Within r²SCAN, Si substituting for C (site 3 of 3) in NbTi3C4 (space group Pmmm) (1 in 16) is found to have a density of states within about 0.4 eV of the Fermi energy of 0.259 states/eV per atom.

Ti_{Hf} (next to 1 C and 5 N) in Hf₂ZrCN₂ (space group #107) (25% Ti) was studied in PBEsol, where its density of states within about 0.4 eV of the Fermi energy equals 0.282 states/eV per atom.

Cl_{S} in MoVS₂Se₂ (space group #187) (25% Cl) was studied in PBE+D3(BJ), where its density of states within about 0.4 eV of the Fermi energy equals 0.281 states/eV per atom, its spin polarisation near the Fermi level equals -16.58 %, its total spin moment ms of the cell equals 0.692 Bohr magnetons and its largest local magnetic moment (spin contribution) equals 0.659 Bohr magnetons.

Ca2Au2Pb (space group P4/mbm) was studied in rSCAN, where its density of states within about 0.4 eV of the Fermi energy equals 0.416 states/eV per atom.

Within vdW-DF-C09, Zr4TiC5 (space group C2/m) (remark: doubtful) is found to have a density of states within about 0.4 eV of the Fermi energy of 0.149 states/eV per atom.

A neutral Zr vacancy (site 1 of 2) in HfZrMoN3 (space group P3m1) (48-atom cell) was studied in optB88-vdW, where its density of states within about 0.4 eV of the Fermi energy equals 0.382 states/eV per atom.

P substituting for Se in PbSnSSe (space group P3m1) (1 in 9) was studied in LDA, where its density of states within about 0.4 eV of the Fermi energy equals 0.131 states/eV per atom.

Within r²SCAN, P substituting for C (site 1 of 3) in Ge2Si3C3Sn2 (space group P3m1) (1 in 9) is found to have a density of states within about 0.4 eV of the Fermi energy of 0.109 states/eV per atom.

ordered Ta₀.₅Nb₀.₅ (space group #221) was studied in PBEsol, where its density of states within about 0.4 eV of the Fermi energy equals 1.327 states/eV per atom and its mixing energy relative to Ta and Nb in the Im3̄m structure equals -3.122 meV atom⁻¹.

Within PBE, N_{S} (next to 3 Nb) in niobium molybdenum sulfide NbMoS₄ (space group #187) (under +3% of biaxial strain in the (0001) plane, 6.25% N) (remark: doubtful) is found to have a density of states within about 0.4 eV of the Fermi energy of 0.370 states/eV per atom.

Neutral v_{Pd} (site 1 of 2) in MnPd₂ intermetallic (space group #62) (24-atom cell) was studied in r²SCAN, where its density of states within about 0.4 eV of the Fermi energy equals 0.339 states/eV per atom, its total spin moment ms of the cell equals 0.031 Bohr magnetons and its largest local magnetic moment (spin contribution) equals 4.209 Bohr magnetons.

Li₃Al₂ intermetallic (space group #166) (under +1% of biaxial strain in the (0001) plane ({111} on the underlying cubic axes)) was studied in r2SCAN+rVV10, where its density of states within about 0.4 eV of the Fermi energy equals 0.180 states/eV per atom.

Within PBEsol, La_{Gd} in zinc blende gadolinium monoxide (1 in 16) is found to have a density of states within about 0.4 eV of the Fermi energy of 1.821 states/eV per atom, a spin polarisation near the Fermi level of -62.80 %, a total spin moment ms of the cell of 113.4 Bohr magnetons and a largest local magnetic moment (spin contribution) of 6.800 Bohr magnetons.

the platinum palladium silicide Pt₅PdSi₃ (space group #5) was studied in PBE, where its density of states within about 0.4 eV of the Fermi energy equals 0.290 states/eV per atom.

Within PBEsol, Cl_{S} (4-fold site) in In₂V₂O₃S₃ (space group #5) (16.7% Cl) is found to have a density of states within about 0.4 eV of the Fermi energy of 0.442 states/eV per atom, a spin polarisation near the Fermi level of 67.90 %, a total spin moment ms of the cell of 8.238 Bohr magnetons and a largest local magnetic moment (spin contribution) of 1.895 Bohr magnetons.

Sn_{Al} (site 1 of 4) in Ta₃Al₅ intermetallic (space group #47) (5% Sn) was studied in LDA, where its density of states within about 0.4 eV of the Fermi energy equals 0.514 states/eV per atom.